Simulation summary

r2SCAN meta-GGA run on LiZn3Ga (Cmcm) finished: shear elastic modulus = 40 GPa, Young's modulus = 100 GPa
HSE06 hybrid DFT run on rhombohedral Ca3MnO4 (R-3m, #166) finished: calculated band gap Eg = 4.27 eV